An F atom (in HF, which has no bond to the surface; bonded to H; donating an H bond to F) of reacted F2 (split into HF (with H from the slab, with no bond to the surface) and F (on Ge)) on dimerized Ge(100) (2×1) with a monolayer of H, one on each dimer atom (coverage 0.78 per nm²) was studied in PBEsol ΔSCF on r2SCAN+rVV10 geometries (remark: other products may be lower), where its F 1s BE (vs. E_vac of the adsorbate-free surface, one-point calibration to experiment) equals 690.51 eV.

Within r2SCAN ΔSCF on r2SCAN+rVV10 geometries, a surface F atom (bonded to Si of the adsorbate; 0.1 Å above the adsorbate-free surface's top heavy atom) beside reacted SiH2Cl2 (split into ClFH2Si (with F from the slab, with no bond to the surface) and Cl (on Zn)) on fluorinated wurtzite ZnO(10-10) with 11.9 F per nm² (coverage 0.75 per nm²) (remark: its lab check passed, but had no case like this; the surface is metastable, as it has a lower form; other products may be lower) is found to have a F 1s BE (vs. E_vac of the adsorbate-free surface, one-point calibration to experiment) of 692.99 eV.

Within PBEsol ΔSCF on r2SCAN+rVV10 geometries, an F atom (bonded to S; 2.4 Å above the adsorbate-free surface's top heavy atom; one of 2 alike) of intact adsorbed SF4 on hydroxylated (-111) face of monoclinic-phase HfO2 bearing 2.3 terminal and 2.3 bridging OH groups per square nanometer (coverage 0.76 per nm²) (remark: its lab check passed, but had no case like this; partly dissociated, with a bond stretched by over 18%; at best metastable, as a reacted form is lower) is found to have a F 1s BE (vs. E_vac of the adsorbate-free surface, one-point calibration to experiment) of 692.77 eV.

Within PBEsol ΔSCF on r2SCAN+rVV10 geometries, an F atom (bonded to Hf; one of 2 alike) of intact adsorbed HfF4 on amorphous Si2N2O slab with 1.7 NH2/nm², 3.4 OH/nm² and 3.4 NH/nm² on its surface (coverage 0.85 per nm²) (remark: its lab check passed, but had no case like this; one small patch, and a learned potential made the glass; the surface is metastable, as it has a lower form) is found to have a F 1s BE (vs. E_vac of the adsorbate-free surface, one-point calibration to experiment) of 689.50 eV.

Within PBEsol ΔSCF on r2SCAN+rVV10 geometries, a surface F atom (bonded to Al of the adsorbate; level with the adsorbate-free surface's top heavy atom) beside reacted AlMe2Cl (turned into C2H6AlClF (with F from the slab, on Si)) on F/Si(111) (1 ML, one F on each top Si) (coverage 0.87 per nm²) (remark: its lab check passed, but had no case like this; an idealized termination; other products may be lower) is found to have a F 1s BE (vs. E_vac of the adsorbate-free surface, one-point calibration to experiment) of 690.74 eV.

An F atom (in a molecule with no bond to the surface; bonded to H; accepting 2 H bonds from O, donating an H bond to O) of intact adsorbed HF on amorphous InGaZnO4 with 6.9 OH groups/nm² (coverage 0.86 per nm²) was studied in r2SCAN ΔSCF on r2SCAN+rVV10 geometries (remark: its lab check passed, but had no case like this; one small patch, and a learned potential made the glass; the surface is metastable, as it has a lower form; at best metastable, as a reacted form is lower; a bond of the surface opens), where its F 1s BE (vs. E_vac of the adsorbate-free surface, one-point calibration to experiment) equals 689.45 eV.

Within PBEsol ΔSCF on HSE06 geometries, an added F atom (bonded to 2 Hf at 2.04 to 2.11 Å with an angle of 131°; 2.4 Å into the amorphous HfO2 from the interface) at an O vacancy with added 2 F (charge 0; 0.8 Å into the amorphous HfO2 from the interface) in a stack of a-HfO2-coated a-InGaZnO4 (remark: atoms' shifts narrowly missed their lab check; one small model of the interface; includes a wider rearrangement of the stack; atoms move off their sites) is found to have a core-level F 1s binding energy (on a scale that puts the mean O 1s line of the amorphous HfO2 at 531 eV, calibrated to one measured line of each element) of 685.70 eV.

Within HSE06 ΔSCF, an added F atom (bonded to 2 Al at 1.75 to 1.96 Å with an angle of 100°; 1.8 Å into the amorphous Al2O3 from the interface) at an O vacancy with added 2 F (charge 0; 0.9 Å into the amorphous Al2O3 from the interface) in a stack of a-Al2O3-coated a-InGaZn4O7 (remark: atoms' shifts narrowly missed their lab check; one small model of the interface) is found to have a core-level F 1s binding energy (on a scale that puts the mean O 1s line of the amorphous Al2O3 at 531 eV, calibrated to one measured line of each element) of 685.89 eV.

Within HSE06 ΔSCF on r2SCAN+rVV10 geometries, an F atom (bonded to Mo; F-Mo 1.84 Å; one of 2 alike) of intact adsorbed MoF6 on hydroxylated anatase TiO2(001), with 4.7 terminal OH per nm² (coverage 0.78 per nm²) (remark: its lab check passed, but had no case like this; the real surface's full reconstruction is left out; at best metastable, as a reacted form is lower; less sure, as electrons probably drifted into a level that the hole pulls down) is found to have a F 1s BE (vs. E_vac of the adsorbate-free surface, one-point calibration to experiment) of 690.61 eV.

An F atom (bonded to Mo; accepting an H bond from O; one of 4 alike) of intact adsorbed MoF6 on hydroxylated hexagonal La2O3(0001) with a surface OH concentration of 10.0 × 10¹⁴ cm⁻² (coverage 0.83 per nm²) was studied in r2SCAN ΔSCF on r2SCAN+rVV10 geometries (remark: its lab check passed, but had no case like this; one of several forms of this termination; the surface is metastable, as it has a lower form; a bond of the surface opens; a little less sure, as it converged slowly), where its F 1s BE (vs. E_vac of the adsorbate-free surface, one-point calibration to experiment) equals 688.51 eV.

Within PBEsol ΔSCF on r2SCAN+rVV10 geometries, a surface F atom (bonded to Al; 0.1 Å below the adsorbate-free surface's top heavy atom; one of 3 alike) beside intact adsorbed HBr on AlN(0001), with three F for every four top Al atoms (coverage 1.00 per nm²) (remark: its lab check passed, but had no case like this; the slab has an unscreened polarization field; the slab's own field lowers the top's lines by roughly 0.55 eV against the substrate's; at best metastable, as a reacted form is lower; a bond of the surface opens) is found to have a F 1s BE (vs. E_vac of the adsorbate-free surface, one-point calibration to experiment) of 690.30 eV.

An F atom (bonded to S, and to Zr of the surface) of intact adsorbed SF6 on pristine monoclinic ZrO2(-111) (coverage 0.75 per nm²) was studied in HSE06 ΔSCF on r2SCAN+rVV10 geometries (remark: its lab check passed, but had no case like this; less sure, as electrons probably drifted into a level that the hole pulls down), where its F 1s BE (vs. E_vac of the adsorbate-free surface, one-point calibration to experiment) equals 694.16 eV.

Within PBEsol ΔSCF on r2SCAN+rVV10 geometries, an F atom (bonded to Al of the surface; F-surface Al 1.66 Å) of the adsorbed product of the step WF5* → WF4* + F* (earlier: WF6 dissociates at its bond to F) on pristine (0001) facet of α-phase Al2O3 (coverage 0.73 per nm²) (remark: its lab check passed, but had no case like this; the product may have lower forms) is found to have a F 1s BE (vs. E_vac of the adsorbate-free surface, one-point calibration to experiment) of 688.58 eV.

An F atom (in F2S; bonded to S; F-S 1.57 Å) of reacted SF6 (split into F2S (on N) and 4 × F (on Si)) on bare β-Si3N4(0001) (coverage 0.67 per nm²) was studied in r2SCAN ΔSCF on r2SCAN+rVV10 geometries (remark: its lab check passed, but had no case like this; the surface is metastable, as it has a lower form; other products may be lower), where its F 1s BE (vs. E_vac of the adsorbate-free surface, one-point calibration to experiment) equals 692.87 eV.

Within r2SCAN ΔSCF on r2SCAN+rVV10 geometries, an F atom (bonded to Ti; one of 2 alike) of intact adsorbed TiF4 on Ru(0001)-(2×2) with 0.25 ML of O in hcp sites (coverage 0.99 per nm²) (remark: its lab check passed, but had no case like this; a bond of the surface opens) is found to have a binding energy of the F 1s photoemission line (zero at the Fermi level, calibrated using one measured line) of 683.55 eV.

Within PBEsol ΔSCF on r2SCAN+rVV10 geometries, an F atom (bonded to Al of the surface; one of 2 alike) of reacted MoF6 (split into F4Mo (on Al) and 2 × F (on Al)) on pristine Al(111) (coverage 0.91 per nm²) (remark: its lab check passed, but had no case like this; other products may be lower) is found to have a binding energy of the F 1s photoemission line (zero at the Fermi level, calibrated using one measured line) of 683.78 eV.